Simulation summary

YH2(111) [Fm-3m]/BN(0001) [P6_3/mmc] interface by r²SCAN+rVV10 -> shortest distance across 2.95 Å, interface dipole 0.479 eV